First-principles data

* Ag1 Cu1 Mg3 Y3 Zn1 (No. 143), Zn-site Sn (SnZn), 1 in every 6 substituted: SevenNet-l3i5 (machine-learned potential) substitutional energy -0.93 eV
* Co2 Hf1 Ir2 Ti1 Zn2 (No. 115), neutral Co vacancy (VCo), cell size N_atoms = 32: DFT (PBEsol) mean density of states in a window of roughly ±0.4 eV centred on EF 0.455 states/eV per atom